First-principles data

[r²SCAN+rVV10] cubic NpFr2Br6 (Fm-3m): net moment = 0.00 μB/atom
[r²SCAN+U+rVV10] β-titanium tribromide (P63/mcm): net moment = 0.00 μB/atom
[r²SCAN+rVV10] triclinic ReClF3 (P-1): net moment = 0.00 μB/atom
[r²SCAN] cubic Al3GdPb2O8 (Pn-3m): net moment = 0.50 μB/atom